Calculated properties

| Crystal | Case | Theory | Remark | Result |
|---|---|---|---|---|
| layered hexagonal AlN alloyed with In (16.7% of the cation sublattice), flat layers imposed | on a wurtzite-phase (0001) template at +2% epitaxial strain, single quasirandom Al40In8N48 supercell | DFT (PBEsol) | not checked against measurements | energy referenced to the wurtzite film 336.0 meV per formula unit |
| electron-impact dissociative attachment of AlH(AsH3) gas forming Al(AsH3) and H⁻ | - | PBE0-D3(BJ)//ωB97X-D3(BJ) | not checked against measurements; the neutral has a lower form | 0 K thermochemical threshold energy 2.24 eV |
| the gas-phase protolysis RhF6 + N2H4 → Rh(NH2NH)F5 + HF | - | ωB97X-D3(BJ) | - | r(H–F) for the bond formed in the second product 0.93 Å; Mayer bond order (MBO) of the newly formed H–F bond in the second product 0.97 |
| gaseous MoS2⁻ | quartet, anion of: molybdenum disulfide | ωB97X-D3(BJ) | - | Mo–S interatomic distance (central atom to ligand) 2.163 Å; angle between two Mo–S bonds 138 degrees |
| clean C54-TiSi2(001) | reaction BuPO3H2 → C4H10O3P* + H* (by C-H scission; BuPO3H2 = butylphosphonic acid), simulation cell cross-section 1.57 nm² | rev-vdW-DF2//r²SCAN+rVV10 | r2SCAN+rVV10 missed its lab check on barriers; other bonds change too; the slab has a lower form | activation barrier from the adsorbed state 1.39 eV; transition-state energy referenced to the reactants at infinite separation -0.98 eV |
| second transition state in the aqueous cleavage of the Si-H bond of Si(OH)2F-H by F⁻ | 3 further explicit waters, etchant at 1 mol/L, associative path; at this point: Si-H breaks | ωB97M-V/SMD//B3LYP-D4 | - | Wiberg bond index (WBI) for the Si-H bond to the departing group 0.15; central Si atomic charge (IAO) 1.97 e; partial charge on the leaving hydrogen from intrinsic atomic orbital analysis -0.45 e |
| gaseous SO | name: sulfur monoxide | binary-encounter-Bethe (BEB) theory on Hartree-Fock orbitals with an ωB97M-V threshold | not checked against measurements | total ionization cross section at an incident electron energy of 100 eV 4.35 Å²; total ionization cross section at an incident electron energy of 200 eV 3.55 Å²; total ionization cross section at an incident electron energy of 500 eV 2.12 Å²; total ionization cross section at an incident electron energy of 1000 eV 1.30 Å² |
| wurtzite Al0.67Sc0.33N(0001) thin-film capacitor with its top and bottom Mo(110) electrodes shorted together | 8 cation planes thick, ordered alloy with zigzag chains of the rarer cation, bcc Mo strained to fit the film, abrupt single-domain model, with 1 N added for each outermost cation at its top interface, polarized away from the top interface | LDA on r²SCAN+rVV10 geometries | not checked against measurements; an electrode reconstructed; includes any change in the interface's reconstruction | formation energy with respect to the stoichiometric interface and N2 at 0 K, without corrections -1.10 eV per N added |